With HSE06, we obtain for a sulfur substitutional on oxygen (S_O) in bixbyite In2O3 (charge +1, spin 1/2, about C1 symmetry, nucleus: In with 6 O at 2.16 to 2.23 Å, 3.5 Å from the atom with the most spin) (remark: this charge is never the stable one) a quadrupole coupling eQVzz/h of ¹¹⁵In of 166 MHz, a field-gradient asymmetry η of 0.24, a net spin on the atom (in its Voronoi cell) of -0.004 electrons, a net s spin on the atom (in its PAW sphere) of -0.002 electrons and a net p spin on the atom (in its PAW sphere) of -0.003 electrons.

With PBEsol on HSE06 geometries, we obtain for the fluorine-nitrogen pair (F_O–N_O) in m-HfO2 (charge +1, spin 1/2, on the O site with 3 Hf at a mean 2.08 Å and the O site with 3 Hf at a mean 2.08 Å, about C1 symmetry, nucleus: O with 3 Hf at 2.03 to 2.15 Å, 2.72 Å from the atom with the most spin) (remark: this charge is never the stable one) an isotropic ¹⁷O hyperfine coupling a of -13.3 MHz, an axial ¹⁷O hyperfine coupling b (A∥ = a + 2b) of -9.73 MHz, a quadrupole coupling eQVzz/h of ¹⁷O of 0.93 MHz and a net spin on the atom (in its Voronoi cell) of 0.062 electrons.